At the PBEsol level, In2AlGaN4 (P3m1) (+0.8% uniaxial strain along [11-20]) shows an electron band mass of 0.10 m₀.

At the PBEsol level, monoclinic CdZn5S3Se3 (#8) ((001)-plane biaxial strain: -0.5%) shows an electron band mass of 0.12 m₀.

At the PBE+D3(BJ) level, thenardite (Na2SO4) shows an electron band mass of 0.53 m₀.

According to PBEsol, Al2YSc3O9 (P3m1) has an electron band mass of 1.24 m₀.